First-principles data

Formula & Case & Method & Remark & Result \\
\hline
amorphous In-Ga-Zn oxide (In:Ga:Zn = 3:1:2) & O atom (bonded to 2 In and 1 Ga at 1.83 to 2.15 Å), defect-free, quenched sample 4 & r2SCAN with semicore states & such values missed their lab check; a learned potential made the glass & ¹⁷O NMR quadrupolar coupling parameter C_Q 5.52 MHz \\
the gas-phase ligand exchange ZrCl4 + Al(CH3)3 → Zr(CH3)Cl3 + Al(CH3)2Cl & - & ωB97M-V//ωB97X-D3(BJ) & not checked against measurements & reaction enthalpy ΔH$_r$ (298 K) 10.5 kJ/mol; reaction Gibbs energy Δ$_r$G at 100 °C and 1 bar 2.2 kJ/mol; reaction Gibbs energy Δ$_r$G at 200 °C and 1 bar -0.4 kJ/mol; reaction Gibbs energy Δ$_r$G at 300 °C and 1 bar -3.2 kJ/mol; reaction Gibbs energy Δ$_r$G at 400 °C and 1 bar -6.0 kJ/mol \\
F at a (10$\bar{1}$2)[1$\bar{2}$10] STGB in hcp Ru & dopant on Ru site, 5.84 dopant atoms/nm² & PBEsol + Landauer transport & the same calculation in r2SCAN missed its lab check on pure metals' clean boundaries; the solute changed the boundary's structure & ΔRA relative to the clean boundary 0.158 fΩ m²; RA product 0.701 fΩ m²; 1 − T̄ (T̄ = mean electron transmission probability) 54.8 %; specific Landauer conductance (per unit area) 0.7825 ×10¹⁵ S/m² \\
silylation channel of the gas-phase NbBr$_5$ + Si$_2$H$_6$ reaction leading to Nb(SiH$_3$)Br$_4$ + SiH$_3$Br & - & ωB97M-V//ωB97X-D3(BJ) & not checked against measurements & reaction enthalpy ΔH$_r$ (298 K) -11.3 kJ/mol; reaction Gibbs energy Δ$_r$G at 100 °C and 1 bar -14.6 kJ/mol; reaction Gibbs energy Δ$_r$G at 200 °C and 1 bar -15.1 kJ/mol; reaction Gibbs energy Δ$_r$G at 300 °C and 1 bar -15.6 kJ/mol; reaction Gibbs energy Δ$_r$G at 400 °C and 1 bar -16.1 kJ/mol \\
hexafluorobutadiene adsorbed on hydroxylated wurtzite ZnO(10-10), with 3.0 terminal OH, 3.0 bridging OH and 3.0 H2O per nm² & intact molecule, surface coverage 0.75 nm^-2 & r2SCAN+rVV10 & at best metastable, as a reacted form is lower in r2SCAN+rVV10 & O-H(surf)···F hydrogen bond length (shortest, H···F) 2.19 Å; largest change in C-F bond length on adsorption 0.010 Å \\
amorphous indium gallium zinc oxide with an atomic ratio of In:Ga:Zn = 2:1:3 & Zn atom (bonded to 4 O at 1.92 to 2.14 Å), quenched, defect-free, sample ID 1 & r2SCAN & such values missed their lab check; a learned potential made the glass & ⁶⁷Zn quadrupolar coupling constant C_Q 24.0 MHz; η (EFG) 0.77 \\
bare TiN(100) surface & reaction [Cl]* + Ru(EtCp)2 → EtCp* + [Cl]Ru(EtCp) (Ru(EtCp)2 = bis(ethylcyclopentadienyl)ruthenium) at a full inhibitor layer of dichlorodimethylsilane (bound by SiMe2Cl2 → SiC2H6Cl* + Cl*; 1.7 per nm²), less one molecule per cell,, cell footprint 1.78 nm² & r2SCAN+rVV10 & not checked against measurements & E$_{TS}$ − E(separated reactants) 0.92 eV; surface reaction barrier starting from the adsorbed state 2.31 eV; ΔE$_{rxn}$ (separated reactants → separated products) 2.70 eV \\
diamond cubic elemental silicon & substitutional Co impurity, charge -1, spin 1, about Cs symmetry, nucleus: Si with 1 Co at 2.33 Å and 3 Si at 2.34 to 2.37 Å, 2.33 Å from the atom with the most spin & HSE06 & - & site spin magnetisation (Voronoi-cell integration) -0.144 electrons; s-projected spin magnetization within the atom's PAW sphere -0.015 electrons; atomic p spin population ρ$_p$ (PAW sphere) -0.076 electrons; N$_d$↑ − N$_d$↓ in the atom's PAW sphere 0.004 electrons \\
α-cristobalite SiO$_2$(101) with 4.9 Q3 silanols (single Si-OH) per nm² & reaction O-SiH(NMe2)2* + O3 → O-SiH(NMe2)(NMeCH2-OOOH)* (oxidant's insertion; following O-H* + SiH(NMe2)3 → O-SiH(NMe2)2* + HNMe2; the grafted Si is bonded to one O of the surface), cell cross-section 1.63 nm² parallel to the surface & HSE06-D3(BJ)//r2SCAN+rVV10 & not checked against measurements; a higher saddle may lie on the way; one determinant describes ozone poorly; the saddle covers only a later part of the step; the saddle may be that of another motion & E$_{act}$, measured from the start of the reaction coordinate 0.00 eV; saddle-point energy relative to the separated reactants -1.31 eV; reverse barrier height E$_b$,rev 0.99 eV; energetic span of the reaction path (largest rise from any state to a later one) 0.00 eV \\
HCHO bound to the (001) face of β-Mo$_2$N terminated by both molybdenum and nitrogen & - & rev-vdW-DF2 & this method missed its lab check on binding energies & adsorption Gibbs free energy ΔG$_{ads}$(T, p) at T = 200 °C and p = 10 Pa, harmonic approximation -1.03 eV; adsorption Gibbs free energy ΔG$_{ads}$(T, p) at T = 300 °C and p = 10 Pa, harmonic approximation -0.77 eV; adsorption Gibbs free energy ΔG$_{ads}$(T, p) at T = 400 °C and p = 10 Pa, harmonic approximation -0.51 eV \\
V_O+2H complex in a-InGaZnO (In:Ga:Zn = 1:3:2) & site-averaged & HISS & a learned potential made the glass; not checked against measurements & insertion energy per H into the vacancy from H$_2$ gas, empty charge state 0, filled charge state 0, E$_F$ = CBM (negative means favourable) 0.18 eV; insertion energy per H into the vacancy from H$_2$ gas, empty charge state +2, filled charge state 0, E$_F$ = CBM (negative means favourable) -0.48 eV \\
surface reaction C5H5* → cyclo[CCHCHCHCH]* + H* on NiSi$_2$(111) (Si termination) & - & optB88-vdW//rev-vdW-DF2 & the same calculation in rev-vdW-DF2 missed its lab check & activation barrier relative to the adsorbed reactant 1.44 eV \\